Calculated properties

We ran PET-OMAD-S (machine-learned potential) on a 2D sheet of orthorhombic TaMoSe₄ (space group Pmma) (1-layer slab) (remark: doubtful: it includes the strain energy of another functional's geometry) and found that its E_form is -0.77 eV/atom. We ran r²SCAN on Rb4Cu3AuO8 (space group Cm) and found that its E_form is -1.09 eV/atom. When orthorhombic ordered Sc₂Zn₃Si₀.₅Ge₀.₅ (space group Fmm2) is calculated with r²SCAN, the E_form is -0.52 eV/atom. When tetragonal Sr₄IrAu (space group P4/mmm) is calculated with r²SCAN, the E_form is -0.39 eV/atom. We ran r²SCAN on monoclinic CsRb₃RhO₄ (space group Cm) and found that its E_form is -1.31 eV/atom. When tetragonal Ti₂VGe₂ (space group P4/mbm) is calculated with r²SCAN+D3(BJ)-ATM (remark: doubtful: it includes the strain energy of another functional's geometry), the E_form is -0.63 eV/atom. When monoclinic CoAg₃Cu₂ (space group C2/m) is calculated with MACE-MPA-0 (machine-learned potential), the E_form is 0.22 eV/atom. When a sheet of ZrSnSe4 (space group Imm2) (1 layer) is calculated with vdW-DF2, the E_form is -0.76 eV/atom. As measured, In2O3 (Ia-3) has a formation enthalpy of -221.3 kcal/mol (298 K). When bixbyite In2O3 (space group Ia-3) is calculated with r²SCAN+rVV10, the E_form is -1.91 eV/atom. We ran mBEEF on Co2ZrTi2Ge4 (space group C2/m) (remark: doubtful: it includes the strain energy of another functional's geometry) and found that its E_form is -0.58 eV/atom. When orthorhombic Au₆Sn₂BiSb₃ (space group Amm2) is calculated with PET-OMAD-S (machine-learned potential), the E_form is -0.03 eV/atom. When orthorhombic K₂Ag₂ZrTe₄ (space group C222) is calculated with SevenNet-l3i5 (machine-learned potential), the E_form is -0.79 eV/atom. We ran PET-OMat-S (machine-learned potential) on a 2D sheet of monoclinic Hf₄VS₈Se₂ (space group Cm) (1-layer slab) (remark: doubtful: it includes the strain energy of another functional's geometry) and found that its E_form is -1.36 eV/atom. We ran PBEsol on tetragonal BaPtGe₃ (space group I4mm) and found that its E_form is -0.71 eV/atom. We ran PBEsol on Y3GaSe4S2 (space group P1) and found that its E_form is -1.65 eV/atom. We ran WC on rhombohedral Ga₄Al₂N₃P₃ (space group R3) (remark: doubtful: it includes the strain energy of another functional's geometry) and found that its E_form is -0.49 eV/atom.